Calculated properties

PBEsol+D3(BJ) predicts that Mg3HgS4 (Cmmm) has a B0 of 86 GPa.

r²SCAN predicts that SrLaAg₂Ge₂ (#164) has a lowest optical phonon frequency at Γ (imaginary shown as negative) of 64.05 cm^-1.